According to rev-vdW-DF2, N substituting for O (site 4 of 4) in C2HO2 (P21/m) (1 in 16) (remark: doubtful: the moment doesn't fit the electron count, so bands are partly filled on this k-mesh) has a net spin magnetization integrated over the cell of 0.846 μB and a maximum local spin moment of 0.162 μB.
At the PBEsol+SOC level, the (010) surface of La2CoPtO6 (P21/c) (5.8 Å film) shows a surface energy of 0.92 J m-2.